Simulation summary

Cu$_{3}$O$_{4}$ (space group P2$_{1}$) / r2SCAN+U / cell volume per atom 10 Å^3/atom